Calculated properties

Task: estimate the HISS result for H interstitial in amorphous In-Sn-O (In:Sn = 5:1) (remark: a learned potential made the glass; leaves out levels buried in the valence band).
Answer: standard deviation over sites of the filled Kohn-Sham level of H (charge -1) 0.25 eV

Q: What does HSE give for interstitial H in amorphous In-Ga-Sn-Zn oxide (In:Ga:Sn:Zn = 2:1:1:2) (remark: a learned potential made the glass; probably too shallow; leaves out levels buried in the valence band)?
A: The standard deviation over sites of the filled Kohn-Sham level of H (charge -1) is 0.18 eV.